Calculated properties

Au5Ba2Ge [No. 44] by r²SCAN => states at Fermi level with spin-orbit coupling 0.33 per eV per atom
Hf5Ti2In5 [C2/m] by r²SCAN => states at Fermi level with spin-orbit coupling 0.49 per eV per atom
Bi3Te2Se [No. 164] by r²SCAN+rVV10 => states at Fermi level with spin-orbit coupling 0.08 per eV per atom
OsSr2N2 [No. 12] by r²SCAN => states at Fermi level with spin-orbit coupling 0.29 per eV per atom